Computed values

compound  system  functional  remark  result
α-cristobalite SiO2(101) with 4.9 single silanols per nm²  etch step (*O)3SiF + HCOOH(g) → (*O)2SiF(OCHO) + *OH (HCOOH breaking the Si-O back bond), 1.63 nm² cell  HSE06-D3(BJ)//r2SCAN+rVV10 with a CCSD(T) cluster correction  r2SCAN+rVV10 missed its lab check on barriers  activation barrier (from the adsorbed state) 1.47 eV; transition-state energy (relative to the separated reactants) 0.79 eV; reverse barrier 0.12 eV
Si(100)-(2×1), with one H on each dimer atom  etch step (*Si)2(*SiH)SiBr + H2O(g) → (*Si)2SiBr(OH) + *SiH2 (H2O breaking the Si-Si dimer bond), 1.18 nm² cell  HSE06-D3(BJ)//r2SCAN+rVV10 with a ωB97M-V cluster correction  r2SCAN+rVV10 missed its lab check on barriers  activation barrier (from the adsorbed state) 1.52 eV; transition-state energy (relative to the separated reactants) 1.27 eV; reverse barrier 2.17 eV; overall barrier (largest rise from any state to a later one) 1.52 eV